DFT results

At the rev-vdW-DF2 level, the CCHCH2CCCHCHC* fragmentation step giving CCH2CHC* + CCHCHC* on an Ir(111) slab (remark: not checked against measurements) shows a reaction energy relative to isolated adsorbed species, without coadsorbate interactions of -0.06 eV.